Calculated properties

Formula & Symmetry & Case & Functional & Remark & Result \\
\hline
Ca2ZnPN & P21/m, No. 11 & at T = 600 K & r²SCAN & - & a-axis lattice thermal conductivity 2.6 W/m·K; κ_L,b 3.3 W/m·K; lattice thermal conductivity along the c axis 1.8 W/m·K \\
α-Bi2O3 & P21/c & electrons & r2SCAN + SOC & - & thermoelectric power (TEP) at 600 K with doping of 1e+18 per cubic centimetre -655 μV/K; thermoelectric power (TEP) at 600 K with doping of 1e+19 per cubic centimetre -457 μV/K; thermoelectric power (TEP) at 600 K with doping of 1e+20 per cubic centimetre -267 μV/K; thermoelectric power (TEP) at 600 K with doping of 1e+21 per cubic centimetre -103 μV/K \\
β-bismuth tetratitanate & - & - & r²SCAN & has imaginary modes; without LO-TO splitting & highest-frequency Γ mode without LO–TO splitting 897 1/cm \\
ErFe2B2 & I4/mmm, No. 139 & - & r²SCAN & without LO-TO splitting & highest-frequency Γ mode without LO–TO splitting 556 1/cm \\
Cu7Ag & P4/mmm & - & r²SCAN & - & T_c using a Morel–Anderson pseudopotential μ* of 0.10 0.00 K; T_c using a Morel–Anderson pseudopotential μ* of 0.16 0.00 K \\
TiRhAs & Pnma, No. 62 & - & r2SCAN + SOC & The undoped crystal's own electrons and holes change the coefficient by 10 μV/K or more up to 10²¹ per cm³ at 300 K, up to 10²¹ at 600 K and up to 10²¹ at 900 K, and the second set's often at heavier doping and lower temperature too. Those values hang on the overlap, and on giving electrons and holes the same relaxation time. r2SCAN can close a real gap. HSE06 gives these bands no gap & ratio of c-axis electrical conductivity to relaxation time at 300 K without doping 19 ×10¹⁸ per Ω m s; ratio of c-axis electrical conductivity to relaxation time at 600 K without doping 24 ×10¹⁸ per Ω m s; ratio of c-axis electrical conductivity to relaxation time at 900 K without doping 28 ×10¹⁸ per Ω m s \\
SrTe2F10 & C2/c, No. 15 & - & r2SCAN+rVV10 & - & average on-site harmonic force constant for strontium 78 N/m; average on-site harmonic force constant for tellurium 493 N/m; average on-site harmonic force constant for fluorine 126 N/m \\
Ba6Ru2ON6 & R-3 & - & PBEsol+U & - & static dielectric constant κ 26.1 \\
BaZn2Sn2O7 & I4/mmm, No. 139 & - & r²SCAN & - & phonon free energy at 50 K 56 meV atom⁻¹; phonon free energy at 100 K 54 meV atom⁻¹; phonon free energy at 200 K 43 meV atom⁻¹; phonon free energy at 298 K 23 meV atom⁻¹; phonon free energy at 600 K -76 meV atom⁻¹; phonon free energy at 1000 K -264 meV atom⁻¹ \\
rhombohedral yttrium oxychloride & - & - & r2SCAN+rVV10 & - & average frequency weighted by the Y partial VDOS 193 1/cm; average frequency weighted by the O partial VDOS 424 1/cm; average frequency weighted by the Cl partial VDOS 185 1/cm \\
SrIn & Fdd2 & electrons & HSE06 + SOC & - & thermoelectric power (TEP) at 900 K with doping of 1e+18 per cubic centimetre -71 μV/K; thermoelectric power (TEP) at 900 K with doping of 1e+19 per cubic centimetre -72 μV/K; thermoelectric power (TEP) at 900 K with doping of 1e+20 per cubic centimetre -82 μV/K; thermoelectric power (TEP) at 900 K with doping of 1e+21 per cubic centimetre -84 μV/K \\
Ac3O4I & P4/mmm, No. 123 & at T = 600 K & r²SCAN & - & a-axis lattice thermal conductivity of a single 100 nm grain 2.2 W/m·K; lattice contribution to the thermal conductivity along b within one grain of size 100 nm 2.2 W/m·K; lattice thermal conductivity κ_L of an individual 100 nm crystallite along the c axis 0.36 W/m·K \\